Simulation summary

Compound  Symmetry  Functional  Heat of formation [eV per atom]
Fe6ZnInN2  R-3m  r2SCAN meta-GGA  -0.01